We ran LAK on r2SCAN geometries on an O atom (bonded to 3 In; 2.81 Å from the defect) at interstitial H (charge -1; as H on metal; nearest metals In at 1.9 Å, In at 2.0 Å, In at 2.8 Å, Zn at 3.0 Å and In at 3.2 Å) in amorphous indium zinc oxide with an atomic In:Zn ratio of 5:1 (remark: such values missed their lab check; a learned potential made the glass; usually not the lowest form at this charge; includes a lasting rearrangement of the glass) and found that its ¹⁷O quadrupole coupling constant (C_Q) is 5.06 MHz.
We ran HSE06 on r2SCAN geometries on an O atom (bonded to 4 Ga; to 3 Ga without the defect; 3.36 Å from the defect) at interstitial H (charge -1; as a hydroxyl; nearest metals Zn at 2.2 Å, Ga at 2.6 Å, Ga at 2.7 Å, Ga at 2.8 Å and Ga at 2.9 Å) in amorphous gallium zinc oxide with an atomic Ga:Zn ratio of 5:1 (remark: such values missed their lab check; a learned potential made the glass; metals trap two of the electrons; includes a lasting rearrangement of the glass) and found that its ¹⁷O quadrupole coupling constant (C_Q) is -3.13 MHz.
We ran LAK on r2SCAN geometries on an O atom (bonded to 1 In and 2 Zn at 1.88 to 2.06 Å) in amorphous mixed oxide of indium, gallium and zinc in the atomic proportions 2:1:3 (quenched sample no. 3, free of defects) (remark: such values missed their lab check; a learned potential made the glass) and found that its ¹⁷O quadrupole coupling constant (C_Q) is 4.87 MHz.
When an O atom (bonded to 3 Ga; to 2 Ga without the defect; 2.75 Å from the defect) at interstitial H (charge -1; as H on metal; nearest metals Ga at 1.5 Å, Ga at 2.6 Å, Ga at 3.4 Å, Ga at 3.4 Å and Ga at 3.5 Å) in glassy Ga2O3 is calculated with LAK on r2SCAN geometries (remark: such values missed their lab check; a learned potential made the glass; usually not the lowest form at this charge), the ¹⁷O quadrupole coupling constant (C_Q) is 4.16 MHz.
We ran HSE06 on r2SCAN geometries on an O atom (bonded to 4 Zn; 3.69 Å from the defect) at an O vacancy (charge 0; the missing O was bonded to 1 Ga and 3 Zn; nearest metals Zn at 1.5 Å, Ga at 1.6 Å, Zn at 2.0 Å, Zn at 2.7 Å and Zn at 3.5 Å) in amorphous mixed oxide of indium, gallium and zinc in the atomic proportions 1:3:6 (remark: such values missed their lab check; a learned potential made the glass) and found that its ¹⁷O quadrupole coupling constant (C_Q) is 2.12 MHz.
We ran HSE06 on r2SCAN geometries on an O atom (bonded to 1 In, 1 Ga and 1 Zn; 3.08 Å from the defect) at an O vacancy with one H 4.2 Å away (charge -1; as H on metal; the missing O was bonded to 2 In, 1 Ga and 1 Zn; the metals nearest to the vacant site are In at 1.6 Å, In at 2.0 Å, Zn at 2.2 Å, Ga at 3.3 Å and Ga at 3.4 Å) in amorphous InGaZnO4 (remark: such values missed their lab check; a learned potential made the glass; metals trap two of the electrons, and in HSE06 such forms are almost never as stable as charge +1) and found that its ¹⁷O quadrupole coupling constant (C_Q) is 4.96 MHz.
When an O atom (bonded to 3 Ga; 3.44 Å from the defect) at an O vacancy (charge 0; the missing O was bonded to 3 Ga; nearest metals Ga at 1.5 Å, Ga at 1.6 Å, Ga at 2.6 Å, Ga at 3.5 Å and Zn at 3.5 Å) in amorphous mixed oxide of indium, gallium and zinc in the atomic proportions 1:4:1 is calculated with LAK on r2SCAN geometries (remark: such values missed their lab check; a learned potential made the glass), the ¹⁷O quadrupole coupling constant (C_Q) is 4.92 MHz.
When an O atom (of a hydroxyl; neighbours Ga at 1.93 Å (which has 4 O), Zn at 2.13 Å (4 O), Zn at 2.19 Å (4 O); H at 0.993 Å; 0.99 Å from the defect) at interstitial H (charge +1; as a hydroxyl; nearest metals Zn at 2.4 Å, Ga at 2.5 Å, Zn at 2.6 Å, Ga at 2.6 Å and Zn at 2.8 Å) in amorphous Ga-Zn oxide (Ga:Zn = 1:5) is calculated with HSE06 on r2SCAN geometries (remark: such values missed their lab check; a learned potential made the glass), the ¹⁷O quadrupole coupling constant (C_Q) is -4.52 MHz and the η (EFG) is 0.63.